Calculated properties

- MgCd2Te3 (Imm2): DD-RSH-CAM with spin-orbit coupling computed lowest direct band-to-band transition energy minus band gap in DD-RSH-CAM 0.00 eV
- S₃SbSc (Pnma): DD-RSH-CAM with spin-orbit coupling computed lowest direct band-to-band transition energy minus band gap in DD-RSH-CAM 0.07 eV
- N₃SrW (P1): DD-RSH-CAM with spin-orbit coupling computed lowest direct band-to-band transition energy minus band gap in DD-RSH-CAM 0.30 eV
- NaReO4 (I41/a): DD-RSH-CAM with spin-orbit coupling computed lowest direct band-to-band transition energy minus band gap in DD-RSH-CAM 0.00 eV
- Mg2HfO4 (C2/m): DD-RSH-CAM with spin-orbit coupling computed lowest direct band-to-band transition energy minus band gap in DD-RSH-CAM 0.00 eV
- Mg₂N₃V (Cmc2₁): DD-RSH-CAM computed lowest direct band-to-band transition energy minus band gap in DD-RSH-CAM 0.39 eV
- BeF₆KY (P2₁/m): DD-RSH-CAM with spin-orbit coupling computed lowest direct band-to-band transition energy minus band gap in DD-RSH-CAM 0.06 eV
- AlCdSbTe (Pmm2): DD-RSH-CAM with spin-orbit coupling computed lowest direct band-to-band transition energy minus band gap in DD-RSH-CAM 0.10 eV
- zinc-blende BeTe: DD-RSH-CAM with spin-orbit coupling computed lowest direct band-to-band transition energy minus band gap in DD-RSH-CAM 1.76 eV
- PrGaO3 (Pnma): DD-RSH-CAM (remark: 4f levels left out) computed lowest direct band-to-band transition energy minus band gap in DD-RSH-CAM 0.07 eV
- BaZnO2 (P3121): DD-RSH-CAM with spin-orbit coupling computed lowest direct band-to-band transition energy minus band gap in DD-RSH-CAM 0.02 eV
- B₂Ba₃O₁₂Ti₃ (P6̄2m): DD-RSH-CAM with spin-orbit coupling computed lowest direct band-to-band transition energy minus band gap in DD-RSH-CAM 0.51 eV